{"formula": "appearance of S⁺ from gaseous SiS2 under electron impact (co-products: SiS + 2 e⁻)", "xc": "r²SCAN-D4//ωB97X-D3(BJ)", "remark": "not checked against measurements", "thermochemical threshold energy at 0 K [eV]": 14.08}